{"formula": "SnTe5 (tin telluride)", "case": "2D form", "xc": "optB86b-vdW", "electron work function [eV]": 5.0}
{"formula": "niobium disulfide", "case": "2D form, on the lattice of HfS2", "xc": "PBEsol", "electron work function [eV]": 5.6}
{"formula": "tungsten diselenide", "case": "2D form", "xc": "PBEsol", "electron work function [eV]": 5.0}
{"formula": "Nb2Mo2S5Se3", "case": "2D form", "xc": "revPBE", "electron work function [eV]": 5.7}
{"formula": "WMoTe4 (tungsten molybdenum telluride)", "case": "2D form", "xc": "PBEsol", "electron work function [eV]": 4.5}
{"formula": "zirconium pentatelluride", "case": "2D form, +1.5% biaxial strain in its plane", "xc": "PBE", "electron work function [eV]": 4.7}
{"formula": "NbSnTe4 (niobium tin telluride)", "case": "2D form", "xc": "PBE", "remark": "doubtful", "electron work function [eV]": 5.0}
{"formula": "AsNbSe4", "case": "sheet", "xc": "PBEsol", "remark": "doubtful", "electron work function [eV]": 5.3}